Simulation summary

| crystal | symmetry | system | theory | remark | result |
|---|---|---|---|---|---|
| Bi2O2S | Pnnm | - | DFT (r2SCAN) | - | volume 18.1 A^3/atom |
| tetragonal SiS2 | I-42d | - | hybrid DFT (HSE06) | - | calculated direct band gap 4.33 eV |
| Mg24Zn7RuO32 | Pm-3m | - | DFT (r2SCAN) | - | density ρ 4.55 g/cm3; energy relative to competing phases 43 meV/atom; crystal binding energy relative to isolated atoms 4.89 eV per atom |
| RbZr2SeS3 | Cmcm | - | r2SCAN+rVV10 | - | K_0 37 GPa |
| Zr-W-Re compound Zr2W3Re | Pmma | - | DFT (r2SCAN) | - | formation energy from the elements -0.23 eV per atom |
| sulvanite-type Cu3TaS4 | - | - | DFT (r2SCAN) | - | formation energy from the elements -0.73 eV per atom |
| Ba6OSe2F6 | P-31m | (2-1-11) slab | the study of a molecule's splitting in DFT (r2SCAN, on a path from the gas that only a learned potential relaxed) | on (2−1−11) | E_a(H2(g) dissociative adsorption, r2SCAN) 0 eV |
| W5TcAs12 | P-1 | - | DFT (r2SCAN) | - | E 224 GPa |
| CaGeSiO5 | C2/c | - | DFT (r2SCAN) | - | density ρ 4.24 g/cm3; crystal binding energy relative to isolated atoms 5.85 eV per atom |
| Ti3VC3N | I4132 | - | DFT (PBEsol) | - | formation energy from the elements -1.09 eV per atom |
| ScAlTeO6 | P42nm | - | G0W0 from r2SCAN | - | calculated E_g^G₀W₀ 5.11 eV |
| CsBa6Ru3Os2O18 | P-3m1 | - | DFT (PBEsol) | - | volume 15.3 A^3/atom |
| iridium silicide (Ir5Si3) | P63/mmc | - | DFT (r2SCAN) | - | formation energy from the elements -0.55 eV per atom |
| Ca-Au-Cd compound CaAu3Cd2 | P63/mmc | (0001) slab, another cut | DFT (r2SCAN) | - | WF 4.11 eV |
| PrC12Br2 | Imma | - | r2SCAN+rVV10 | - | density ρ 3.34 g/cm3; energy relative to competing phases 50 meV/atom; DOS at the Fermi level 0.13 per eV per atom |
| cesium palladium arsenide (CsPd2As2) | C2/m | - | DFT (PBEsol) | - | formation energy from the elements -0.51 eV per atom |